Within LDA, YNi<sub>3</sub>Cu<sub>2</sub> (P6/mmm, #191) (+0.75% biaxial strain parallel to (0001)) is found to have a theoretical bandgap energy of 0.0 eV. K<sub>2</sub>YBiSe<sub>3</sub>S (Pm, #6) was studied in DD-PBE0, where its theoretical bandgap energy equals 2.8 eV. Within DD-r²SCANH, Mg4SSe3 (I-42m) is found to have a theoretical bandgap energy of 4.7 eV. Within TPSSh, Mg<sub>3</sub>BN<sub>3</sub> (P4/mmm, #123) (+1% biaxial strain parallel to (001)) is found to have a theoretical bandgap energy of 0.8 eV. Within HSE06, Mg<sub>2</sub>Pb<sub>2</sub>SSe<sub>3</sub> (P3m1, #156) is found to have a theoretical bandgap energy of 2.0 eV. Hf3NbC2Si2 (P3m1) was studied in HISS, where its theoretical bandgap energy equals 0.0 eV. KCdIrH<sub>6</sub> (F-43m, #216) was studied in BLYP+D3(BJ)+SOC, where its theoretical bandgap energy equals 3.0 eV. LiAg3Ge2O6 (P21) was studied in HSE06, where its theoretical bandgap energy equals 1.8 eV. Within r²SCAN+D3(BJ), Hf<sub>2</sub>PtSe<sub>3</sub>STe<sub>2</sub> (Cm, #8) is found to have a theoretical bandgap energy of 0.3 eV. Ag3B (P6322) was studied in LDA (VWN), where its theoretical bandgap energy equals 0.0 eV. SiGe (Pmma, #51) (at a pressure of 3 GPa) was studied in r2SCAN, where its theoretical bandgap energy equals 0.5 eV. When Si0.5Ge0.5 (alloy, amorphous) is measured, the optical gap is 1.43 eV (film, hydrogenated a-Si,Ge:H, about 50 at.% Ge, magnetron sputtered, Tauc plot). AgAlS<sub>2</sub> (R-3m, #166) (-1% biaxial strain parallel to (0001)) was studied in mTASK, where its theoretical bandgap energy equals 2.9 eV. Measurements on unstrained AgAlS2 (chalcopyrite, I-42d) find a band gap of 3.13 eV. 4H-ZnS (P63mc) (-2% uniaxial strain along [11-20]) was studied in HSE06, where its theoretical bandgap energy equals 3.4 eV. Measurements on unstrained ZnS (4H, P63mc) find a band gap of 3.85 eV. TiO<sub>2</sub> (Pna2<sub>1</sub>, #33) was studied in vdW-DF3-opt2, where its theoretical bandgap energy equals 3.3 eV. In the lab, TiO2 (phase not stated) shows a band gap of 3.0 eV (298 K). Within HSE06, SrPdP (I4<sub>1</sub>md, #109) is found to have a theoretical bandgap energy of 0.0 eV. ScAgSnS<sub>3</sub> (Cmc2<sub>1</sub>, #36) was studied in r2SCAN, where its theoretical bandgap energy equals 1.3 eV. Within LDA, TiMnAu<sub>4</sub> (C2/m, #12) is found to have a theoretical bandgap energy of 0.0 eV. Within HSE06, Al<sub>4</sub>PAs<sub>3</sub> (P-4m2, #115) (+2% biaxial strain parallel to (001)) is found to have a theoretical bandgap energy of 1.9 eV. Within HSE06, InAl2P2Bi (P3m1) is found to have a theoretical bandgap energy of 0.0 eV. Al<sub>2</sub>B<sub>3</sub>P<sub>4</sub>N (R3m, #160) was studied in r²SCAN+SOC, where its theoretical bandgap energy equals 0.0 eV. Within AM05, MgZrN<sub>2</sub> (I4<sub>1</sub>/amd, #141) (-3% biaxial strain parallel to (001)) is found to have a theoretical bandgap energy of 0.5 eV. AgCuHgSnS4 (I-4) (+0.5% biaxial strain in the (100) plane) was studied in r²SCAN+D3(BJ) (remark: doubtful: so small a gap may close between the k-points), where its theoretical bandgap energy equals 0.0 eV. double antiperovskite Li<sub>6</sub>OSI<sub>2</sub> was studied in mBJ, where its theoretical bandgap energy equals 5.0 eV. Mg<sub>2</sub>TaPt<sub>3</sub> (P4/mmm, #123) was studied in mBEEF, where its theoretical bandgap energy equals 0.0 eV.